gaseous Zn(OiPr), name: isopropoxozinc; r2SCAN-D4//ωB97X-D3(BJ) (remark: not checked against measurements; the ion is at best metastable); IP_ad: 8.10 eV